tetragonal Ca1 La4 N4 (I4/m), (001) surface, 5.3 Å thick | SG4 | calculated band gap: 0.00 eV
tetragonal Pb3 Se4 Sn1 (P4/mmm), (110) surface, 9.1 Å thick | r2SCAN (remark: doubtful) | specific surface energy: 0.23 J/m2